Computed values

[r²SCAN0] cobaltosic oxide (Fd-3m): E_form = -1.69 eV/atom; vs experimental value: formation enthalpy -892 kJ/mol, or -1.32 eV/atom (cubic)